Computed values

| compound | symmetry | case | theory | result | measured |
|---|---|---|---|---|---|
| BaI4Pt | No. 140 | (001) face | r2SCAN | surface energy per unit area 0.10 J/m2 | - |
| B2Cr5 | No. 65 | - | r2SCAN | total magnetic moment per atom 0.02 μB per atom | - |
| Ac2O4Ra | No. 62 | - | HSE06 | Young's modulus E from the HSE06 hybrid functional 97 GPa; shear modulus 37 GPa; volumetric elastic modulus 79 GPa; modulus of rigidity for the most compliant shear plane and direction 31.0 GPa; amorphous-limit thermal conductivity 0.6 W/(m K) | - |
| As2Se3 | No. 12 | - | HSE06 | computed band gap E_g 0.47 eV | As2Se3 (amorphous): optical gap = 1.75 eV (approximate) |
| NiPt5Sr3 | No. 166 | - | r2SCAN | average volume per atom 19.5 Å³/atom | - |
| Ba2O6SrW | No. 225 | - | r2SCAN | average volume per atom 16.0 Å³/atom | - |
| SnNbF6 | Cmce | - | r2SCAN+rVV10 | ρ 5.07 g/cm^3; formation energy ΔE_cp relative to the most competing phases -3 meV/atom; cohesive energy 4.95 eV per atom | - |
| Fe3Ni24Si5 | No. 221 | (110) face | r2SCAN | surface energy per unit area 2.52 J/m2 | - |
| AgFeO4Se | No. 14 | - | r2SCAN+U+rVV10 | ρ 5.90 g/cm^3; formation energy ΔE_cp relative to the most competing phases 45 meV/atom | - |
| GaTiV5Zn | No. 65 | - | r2SCAN | average volume per atom 14.3 Å³/atom | - |
| In2O7Tc2 | No. 227 | double counting: following, bands: r2scan, kelvin: 600 | r2SCAN+DMFT at 600 K, paramagnetic | long-time μ_loc (DMFT) 2.64 μ_B; instantaneous local moment (DFT+DMFT) 2.88 μ_B | - |
| Hf2NiO6Sr | No. 6 | - | r2SCAN+U | highest magnetic moment on any atom 1.65 μ_B; magnetization 0.00 T; energy gain of the FM state over the most stable alternative spin configuration -96 meV per magnetic atom | - |